We ran PBE0-D3(BJ)/SMD//B3LYP-D4 on the cleavage by aqueous HF of the Si–N bond of Si(OH)2-NH in cyclic Si(OH)2NH(SiH2NH)3, a cluster model for silicon nitride (3 extra explicit H2O, [etchant] = 1 M, associative pathway) (remark: this method missed its lab check; ωB97M-V's Si-N barriers are far below those from measured etch rates) and found that its Gibbs energy of activation at 25 °C taken as the largest increase from the reactants or any preceding minimum is 50.1 kJ mol⁻¹ and its log10 k (Eyring, per bond, k in s⁻¹, 25 °C, 1 M etchant) is 4.0.
When Ge–H bond oxidation in GeH(GeH3)2-H (germanium cluster model) by aqueous H2O2 (microsolvated by 3 additional waters, 1 mol/L etchant, concerted oxidation) is calculated with r²SCAN-D4/SMD//B3LYP-D4 (remark: this method missed its lab check; B3LYP-D4 and ωB97M-V disagree, so the saddle may be misplaced; ωB97M-V's barriers for Ge and SiGe are far above those from measured etch rates), the Gibbs energy of activation at 25 °C taken as the largest increase from the reactants or any preceding minimum is 85.6 kJ mol⁻¹ and the log10 k (Eyring, per bond, k in s⁻¹, 25 °C, 1 M etchant) is -2.2.
We ran DLPNO-CCSD(T)/CBS//B3LYP-D4 plus ωB97M-V/SMD solvation on Si-Si bond cleavage in Si(SiH3)2(OH)-SiH3 (a cluster model of silicon) by HF in aqueous solution (3 extra explicit H2O, [etchant] = 1 M, associative pathway) (remark: this method missed its lab check) and found that its Gibbs energy of activation at 25 °C taken as the largest increase from the reactants or any preceding minimum is 105.8 kJ mol⁻¹ and its log10 k (Eyring, per bond, k in s⁻¹, 25 °C, 1 M etchant) is -5.7.
We ran PBE0-D3(BJ)/SMD//B3LYP-D4 on the reaction of [BF2(OH)-OH]⁻ with HF in water that breaks the B-O bond of the anion (plus 3 explicit H2O, etchant conc. 1 M, proceeding directly with no adduct on a path other than the lowest found) (remark: this method missed its lab check) and found that its Gibbs energy of activation at 25 °C taken as the largest increase from the reactants or any preceding minimum is 72.0 kJ mol⁻¹.
We ran ωB97M-V/C-PCM//B3LYP-D4 on the Si–Cl cleavage reaction of SiCl2(OH)-Cl with OH⁻ in water (3 extra explicit H2O, [etchant] = 1 M, associative pathway) (remark: this method missed its lab check) and found that its Gibbs energy of activation at 25 °C taken as the largest increase from the reactants or any preceding minimum is 56.8 kJ mol⁻¹ and its log10 k (Eyring, per bond, k in s⁻¹, 25 °C, 1 M etchant) is 2.8.
When Si-Si bond oxidation in an aqueous medium with HO2⁻ as the oxidant (silicon represented by a SiH(SiH3)(OH)-SiH3 cluster) (stepwise oxidative pathway, 1 M etchant, 3 added explicit waters) is calculated with DLPNO-CCSD(T)/CBS//B3LYP-D4 plus ωB97M-V/SMD solvation (remark: this method missed its lab check), the Gibbs energy of activation at 25 °C taken as the largest increase from the reactants or any preceding minimum is 34.1 kJ mol⁻¹ and the log10 k (Eyring, per bond, k in s⁻¹, 25 °C, 1 M etchant) is 6.8.
When the aqueous cleavage of the Si-H bond of Si(OSiH3)(SiH3)(OH)-H (a cluster model of silicon with oxygen) by water (3 further explicit waters, in pure water, an alternative to the lowest path found, associative path) is calculated with ωB97M-V/SMD//B3LYP-D4 (remark: this method missed its lab check), the Gibbs energy of activation at 25 °C taken as the largest increase from the reactants or any preceding minimum is 97.0 kJ mol⁻¹.
When H3O⁺-assisted hydrolysis of Si(OSiH3)2Cl–OSiH3 (a cluster mimicking SiO2) at the Si–O bond in water (3 additional explicit water molecules, 1 M etchant, associative mechanism, second alternative to the lowest pathway found) is calculated with PBE0-D3(BJ)/SMD//B3LYP-D4 (remark: this method missed its lab check; probably too high, as the hydronium must stay beside the bond), the Gibbs energy of activation at 25 °C taken as the largest increase from the reactants or any preceding minimum is 127.9 kJ mol⁻¹.
When the aqueous oxidation of the Si-Si bond of SiF2-Si on an edge of a ten-atom cage cut from silicon and capped with H, as on a (100) face (a cluster model of silicon) by H2O2 (3 further explicit waters, etchant at 1 mol/L, multistep oxidation) is calculated with r²SCAN-D4/SMD//B3LYP-D4 (remark: this method missed its lab check), the Gibbs energy of activation at 25 °C taken as the largest increase from the reactants or any preceding minimum is 31.9 kJ mol⁻¹ and the log10 k (Eyring, per bond, k in s⁻¹, 25 °C, 1 M etchant) is 7.2.
We ran r²SCAN-D4/SMD//B3LYP-D4 on the aqueous GeH2(GeH3)-H + OH⁻ reaction (Ge–H scission in a cluster model of Ge) (plus 3 explicit H2O, etchant conc. 1 M, proceeding directly with no adduct on a path other than the lowest found) (remark: this method missed its lab check; ωB97M-V's barriers for Ge and SiGe are far above those from measured etch rates) and found that its Gibbs energy of activation at 25 °C taken as the largest increase from the reactants or any preceding minimum is 122.7 kJ mol⁻¹.
When the silicon nitride wet-etch step in which H2O cleaves the Si-N bond of the model cluster Si(NH2)F2-NH2 in aqueous solution (neat H₂O, associative path, 3 added explicit H₂O) is calculated with ωB97M-V/C-PCM//B3LYP-D4 (remark: this method missed its lab check; ωB97M-V's Si-N barriers are far below those from measured etch rates), the Gibbs energy of activation at 25 °C taken as the largest increase from the reactants or any preceding minimum is 48.1 kJ mol⁻¹ and the log10 of the per-bond transition state theory rate in s⁻¹ at 25 °C in pure H2O is 4.4.
We ran r²SCAN-D4/SMD//B3LYP-D4 on the HF-promoted aqueous-phase hydrolysis of the Si-O linkage in the SiF3-OSiH3 cluster representing SiO2 (3 additional explicit water molecules, 1 M etchant, associative pathway, not the lowest path found) (remark: this method missed its lab check) and found that its Gibbs energy of activation at 25 °C taken as the largest increase from the reactants or any preceding minimum is 55.5 kJ mol⁻¹.